Computed values

| formula | case | theory | remark | energy relative to the polar orthorhombic Pca2_1 film [meV per formula unit] |
|---|---|---|---|---|
| antipolar orthorhombic (Pbca) ZrO2 doped with 6.25 cat.% Nd, charge-compensated by oxygen vacancies on 1.56% of the O sites | clamped to the polar phase's (111) plane at +2% biaxial strain, in its own lowest orientation, one quasi-random Zr30Nd2O63 cell | HSE06 on r2SCAN+rVV10 geometries | not checked against measurements | 2.1 |
| tetragonal (P42/nmc) Hf0.5Zr0.5O2 with Be on 3.12% of the cation sites and compensating vacancies on 1.56% of the O sites | clamped to the polar phase's (111) plane at +2% biaxial strain, in its own lowest orientation, one quasi-random Zr16Hf15BeO63 cell | GGA-PBEsol | the same calculation in r2SCAN+rVV10 missed its lab check; the tetragonal cell is distorted, and is tetragonal only on average | -8.4 |
| antipolar o-phase of Hf0.5Zr0.5O2 with space group P 2_1/b 2_1/c 2_1/a (Pbca) | clamped to the polar phase's (101) plane at -1% biaxial strain, in its own lowest orientation, one quasi-random Hf16Zr16O64 cell | GGA-PBEsol | not checked against measurements | -17.9 |
| antipolar o-phase of ZrO2 with space group P 2_1/b 2_1/c 2_1/a (Pbca) | clamped to the polar phase's (011) plane at -3% biaxial strain, in its own lowest orientation | LDA | not checked against measurements | -15.0 |
| antipolar orthorhombic (Pbca) Hf0.5Zr0.5O2 with Ba on 6.25% of the cation sites and compensating vacancies on 3.12% of the O sites | clamped to the polar phase's (001) plane at -2% biaxial strain, in its own lowest orientation, one quasi-random Hf15Zr15Ba2O62 cell | HSE06 on r2SCAN+rVV10 geometries | not checked against measurements | -53.7 |
| polar Pca2₁ Hf0.5Zr0.5O2 containing Gd on 12.5% of cation sites together with compensating O-site vacancies on 3.12% of O sites | clamped to the polar phase's (001) plane at 0% biaxial strain, in its own lowest orientation, one quasi-random Hf14Zr14Gd4O62 cell | GGA-PBEsol | not checked against measurements | 0.0 |
| La,Ta-codoped polar orthorhombic Hf0.5Zr0.5O2 (Pca2₁) with 6.25% La and 6.25% Ta on the cation sites | clamped to the polar phase's (001) plane at 0% biaxial strain, in its own lowest orientation, one quasi-random Hf14Zr14La2Ta2O64 cell | HSE06 on r2SCAN+rVV10 geometries | not checked against measurements | 0.0 |
| P21/c monoclinic phase of ZrO2 with Be dopants at 3.12% of cation sites and charge-neutralizing O vacancies at 1.56% of sites | clamped to the polar phase's (001) plane at 0% biaxial strain, in its own lowest orientation, one quasi-random Zr31BeO63 cell | LDA | not checked against measurements | -45.5 |
| P21/c monoclinic phase of Hf0.5Zr0.5O2 with Ba dopants at 3.12% of cation sites and charge-neutralizing O vacancies at 1.56% of sites | clamped to the polar phase's (001) plane at -1% biaxial strain, in its own lowest orientation, one quasi-random Zr16Hf15BaO63 cell | LDA | not checked against measurements | -19.5 |
| titanium-doped tetragonal-phase Hf0.5Zr0.5O2 (P42/nmc), doping level 12.5% of cation sites | clamped to the polar phase's (111) plane at -2% biaxial strain, in its own lowest orientation, one quasi-random Hf14Zr14Ti4O64 cell | r²SCAN | the same calculation in r2SCAN+rVV10 missed its lab check; the tetragonal cell is distorted, and is tetragonal only on average | -0.8 |
| cerium-doped tetragonal-phase ZrO2 (P42/nmc), doping level 6.25% of cation sites | clamped to the polar phase's (001) plane at +2% biaxial strain, in its own lowest orientation, one quasi-random Zr30Ce2O64 cell | r2SCAN+rVV10 | this method missed its lab check; the tetragonal cell is distorted, and is tetragonal only on average | -7.5 |
| t-phase HfO2 (space group P42/nmc) with 6.25 cation% La and 6.25 cation% Nb | clamped to the polar phase's (001) plane at -2% biaxial strain, in its own lowest orientation, one quasi-random Hf28La2Nb2O64 cell | r2SCAN+rVV10 | this method missed its lab check; the tetragonal cell is distorted, and is tetragonal only on average | 19.2 |
| antipolar Pbca phase of HfO2 with Y and Ta substituted on 6.25% and 6.25% of the cation sites, respectively | clamped to the polar phase's (001) plane at +2% biaxial strain, in its own lowest orientation, one quasi-random Hf28Y2Ta2O64 cell | GGA-PBEsol | not checked against measurements | -21.3 |
| non-polar orthorhombic (Pbcn) HfO2 with N on 3.12% of the anion sites and compensating vacancies on 1.56% of the O sites | clamped to the polar phase's (001) plane at -2% biaxial strain, in its own lowest orientation, Hf32O61N2 cell | HSE06 on r2SCAN+rVV10 geometries | not checked against measurements | -8.8 |
| P21/c monoclinic phase of Hf0.5Zr0.5O2 with Y dopants at 12.5% of cation sites and charge-neutralizing O vacancies at 3.12% of sites | clamped to the polar phase's (001) plane at -2% biaxial strain, in its own lowest orientation, one quasi-random Hf14Zr14Y4O62 cell | r2SCAN+rVV10 | not checked against measurements | 1.3 |
| P42/nmc-phase HfO2 whose cation sites are 6.25% Lu and whose O sites are 1.56% vacant, the vacancies compensating the dopant | clamped to the polar phase's (111) plane at +2% biaxial strain, in its own lowest orientation, one quasi-random Hf30Lu2O63 cell | LDA | the same calculation in r2SCAN+rVV10 missed its lab check; the tetragonal cell is distorted, and is tetragonal only on average | 11.8 |
| P42/nmc-phase Hf0.5Zr0.5O2 whose cation sites are 6.25% Lu and whose O sites are 1.56% vacant, the vacancies compensating the dopant | clamped to the polar phase's (111) plane at -2% biaxial strain, in its own lowest orientation, one quasi-random Hf15Zr15Lu2O63 cell | r2SCAN+rVV10 | this method missed its lab check; the tetragonal cell is distorted, and is tetragonal only on average | 2.8 |
| polar Pca2₁ HfO2 containing Y on 6.25% of cation sites together with compensating O-site vacancies on 1.56% of O sites | clamped to the polar phase's (111) plane at 0% biaxial strain, in its own lowest orientation, one quasi-random Hf30Y2O63 cell | HSE06 on r2SCAN+rVV10 geometries | not checked against measurements | 0.0 |
| polar Pca2₁ HfO2 containing Be on 3.12% of cation sites together with compensating O-site vacancies on 1.56% of O sites | clamped to the polar phase's (111) plane at +2% biaxial strain, in its own lowest orientation, one quasi-random Hf31BeO63 cell | r2SCAN+rVV10 | not checked against measurements | 0.0 |
| antipolar orthorhombic (Pbca) HfO2 doped with 6.25 cat.% Ba, charge-compensated by oxygen vacancies on 3.12% of the O sites | clamped to the polar phase's (111) plane at 0% biaxial strain, in its own lowest orientation, one quasi-random Hf30Ba2O62 cell | LDA | not checked against measurements | -25.1 |
| P42/nmc-phase HfO2 whose cation sites are 6.25% Gd and whose O sites are 1.56% vacant, the vacancies compensating the dopant | clamped to the polar phase's (001) plane at -1% biaxial strain, in its own lowest orientation, one quasi-random Hf30Gd2O63 cell | GGA-PBEsol | the same calculation in r2SCAN+rVV10 missed its lab check; the tetragonal cell is distorted, and is tetragonal only on average | 37.0 |
| P21/c monoclinic phase of Hf0.5Zr0.5O2 with Ga dopants at 12.5% of cation sites and charge-neutralizing O vacancies at 3.12% of sites | clamped to the polar phase's (111) plane at +2% biaxial strain, in its own lowest orientation, one quasi-random Hf14Zr14Ga4O62 cell | HSE06 on r2SCAN+rVV10 geometries | not checked against measurements; the polar phase is strongly distorted | 10.1 |
| antipolar orthorhombic (Pbca) HfO2 with Y on 6.25% of the cation sites and Nb on 6.25% of the cation sites | clamped to the polar phase's (001) plane at 0% biaxial strain, in its own lowest orientation, one quasi-random Hf28Y2Nb2O64 cell | LDA | not checked against measurements | -16.2 |
| polar orthorhombic (Pca21) ZrO2 with uncompensated vacancies on 1.56% of the O sites | clamped to the polar phase's (111) plane at 0% biaxial strain, in its own lowest orientation, Zr32O63 cell | r2SCAN+rVV10 | not checked against measurements | 0.0 |
| antipolar orthorhombic (Pbca) HfO2 doped with 12.5 cat.% La, charge-compensated by oxygen vacancies on 3.12% of the O sites | clamped to the polar phase's (001) plane at 0% biaxial strain, in its own lowest orientation, one quasi-random Hf28La4O62 cell | LDA | not checked against measurements | -1.3 |
| antipolar orthorhombic (Pbca) HfO2 with Ti on 12.5% of the cation sites | clamped to the polar phase's (001) plane at +2% biaxial strain, in its own lowest orientation, one quasi-random Hf28Ti4O64 cell | HSE06 on r2SCAN+rVV10 geometries | not checked against measurements | 9.7 |
| P21/c monoclinic phase of HfO2 with La dopants at 6.25% of cation sites and charge-neutralizing O vacancies at 1.56% of sites | clamped to the polar phase's (001) plane at 0% biaxial strain, in its own lowest orientation, one quasi-random Hf30La2O63 cell | GGA-PBEsol | not checked against measurements | -27.3 |
| monoclinic (P21/c) Hf0.5Zr0.5O2 with Ce on 6.25% of the cation sites | clamped to the polar phase's (001) plane at +3% biaxial strain, in its own lowest orientation, one quasi-random Hf15Zr15Ce2O64 cell | GGA-PBEsol | not checked against measurements | -105.7 |
| monoclinic (P21/c) ZrO2 with Zn on 3.12% of the cation sites and compensating vacancies on 1.56% of the O sites | clamped to the polar phase's (111) plane at +2% biaxial strain, in its own lowest orientation, one quasi-random Zr31ZnO63 cell | LDA | not checked against measurements | -14.2 |
| monoclinic (P21/c) ZrO2 with Er on 6.25% of the cation sites and compensating vacancies on 1.56% of the O sites | clamped to the polar phase's (001) plane at -2% biaxial strain, in its own lowest orientation, one quasi-random Zr30Er2O63 cell | LDA | not checked against measurements | -13.2 |
| P42/nmc-phase Hf0.5Zr0.5O2 whose cation sites are 6.25% Sr and whose O sites are 3.12% vacant, the vacancies compensating the dopant | clamped to the polar phase's (001) plane at 0% biaxial strain, in its own lowest orientation, one quasi-random Hf15Zr15Sr2O62 cell | GGA-PBEsol | the same calculation in r2SCAN+rVV10 missed its lab check; the tetragonal cell is distorted, and is tetragonal only on average | -7.5 |
| orthorhombic antipolar HfO2 (space group No. 61, Pbca) containing tin on 6.25% of its cation sites | clamped to the polar phase's (001) plane at -2% biaxial strain, in its own lowest orientation, one quasi-random Hf30Sn2O64 cell | r2SCAN+rVV10 | not checked against measurements | -47.0 |